Computed values

Ga3AsBi2 [Imm2] | LAK | calculated band gap Eg: 0.00 eV
InRbTe₂ [I4/mcm] | DFT-r2SCAN | calculated band gap Eg: 1.47 eV